DFT results

crystal & system & method & Rh–Cl distance (bond broken in the reaction) [Å] & Mayer bond order (MBO) of the Rh–Cl bond cleaved during the reaction & H–N distance (bond broken in the reaction) [Å] & Mayer bond order (MBO) of the H–N bond cleaved during the reaction & r(Rh–N) for the bond made in the reaction [Å] & Mayer bond order of the Rh–N bond formed in the reaction \\
\hline
pre-reactive complex for the protonolysis reaction RhCl(PF3)2 + N2H4 → Rh(NH2NH)(PF3)2 + HCl in the gas phase & singlet & ωB97X-D3(BJ) & 2.34 & 0.71 & 1.02 & 0.97 & 2.15 & 0.48 \\